{"formula": "Y2Ru3Cu", "sg": "R-3m, #166", "case": "neutral Y_Cu, 24 atoms per supercell", "xc": "r2SCAN", "density of states within about 0.4 eV of the Fermi level [states/eV per atom]": 0.959}